Computed values

compound; case; method; remark; result
RuCl(CO) adsorbate on the Al/Ru-terminated RuAl(110) facet; -; rev-vdW-DF2; -; "net Bader charge on the adsorbate -1.61 e; work function change on adsorption (one adsorbate per 1.01 nm²) 0.23 eV; highest harmonic wavenumber of the adsorbate 1445 cm-1"
the reaction RuO4* → RuO3* + O* on Ru(0001) precovered with 5.9 CO per nm²; 1.02 nm² cell; harmonic transition-state theory on r2SCAN+rVV10//rev-vdW-DF2; "the same calculation in rev-vdW-DF2 missed its lab check on clean surfaces' barriers; an adsorbed state may be short-lived; it may split as it lands; may be too fast, as any rise to the separated fragments isn't counted"; "log10 of the forward rate constant in s⁻¹ (200 °C) 12.5; log10 of the forward rate constant in s⁻¹ (300 °C) 12.6; log10 of the forward rate constant in s⁻¹ (400 °C) 12.7"
distorted cubic TaN(100) without adsorbates; "surface Ta atom (bonded to 5 N and H; 0.7 Å below the adsorbate-free surface's top heavy atom) beside intact adsorbed Sn(NMe2)4, coverage 0.65 × 10¹⁴ cm⁻²"; r2SCAN ΔSCF on r2SCAN+rVV10 geometries; "its lab check passed, but had no case like this; the thin slab distorts; the surface is metastable, as it has a lower form; the slab is probably too thin, so it may be 0.4 eV off; at best metastable, as a reacted form is lower"; "core-level Ta 4f7/2 binding-energy shift (relative to the substrate's own line) -0.23 eV; initial-state part of the Ta 4f7/2 shift (relative to the substrate's own line) -0.36 eV; final-state (screening) part of the Ta 4f7/2 shift (relative to the substrate's own line) 0.13 eV"
W(NtBu)2(NMe2)2 adsorbed on a free monolayer of WSe2; coverage 0.66 per nm², intact; RPBE-D3//r2SCAN+rVV10; not checked against measurements; adsorption energy (negative if bound) -1.00 eV